Computed values

formula	symmetry	functional	result
trigonal In₂Ga₄N₃As₃	#156	DFT-PBE	density of states within about 0.4 eV of the Fermi energy 0.303 states/eV per atom
orthorhombic intermetallic AgCuCd	#74	DFT-PBEsol	density of states within about 0.2 eV of the Fermi energy 0.345 states/eV per atom